| formula | symmetry | functional | result |
|---|---|---|---|
| yttrium monoaluminate (YAlO$_3$) | No. 74 | r2SCAN | electron density of states mass 0.82 m_e; effective density of conduction states at 300 K 1.9e+19 per cm³; distance to the next conduction band 1.28 eV; hole mass 1.6 m_e; hole density of states mass 2.8 m_e; effective density of valence states at 300 K 1.1e+20 per cm³ |
| intermetallic Sc$_3$Mg$_2$Zn$_2$ | No. 12 | r2SCAN | formation energy -0.18 eV per atom |
| CrV(P$_2$O$_7$)$_2$ | No. 1 | r2SCAN+U | electron effective mass 3.40 electron masses |
| TlPa(BO$_3$)$_2$ | No. 15 | r2SCAN | quadrupole coupling size (B) 3.02 MHz; highest NQR line (B) 1.51 MHz |
| MnPd$_{14}$Te (manganese palladium telluride) | No. 38 | r2SCAN | electrons per atom (filled shells, Te 5p) 3.8; band centre from the Fermi level (filled shells, Te 5p) -5.75 eV |
| CsNaTe (cesium sodium telluride) | No. 129 | r2SCAN+rVV10 | shear modulus 7.4 GPa; Young's modulus 19.6 GPa; Poisson ratio 0.31; density 3.97 g/cm³; hydrostatic bulk modulus 17.5 GPa; universal anisotropy index 1.1 |
| FrScS$_2$ (francium scandium sulfide) | No. 166 | r2SCAN+rVV10 | electron mass (in the ab plane) 0.48 m_e; electron mass (along c) 0.63 m_e |
| Mg$_2$MnN$_3$ (magnesium manganese nitride) | No. 36 | r2SCAN | electrons per atom (filled shells, Mn 3d) 5.0; band centre from the valence band top (filled shells, Mn 3d) -4.15 eV; electrons per atom (filled shells, N 2p) 4.5; band centre from the valence band top (filled shells, N 2p) -3.51 eV |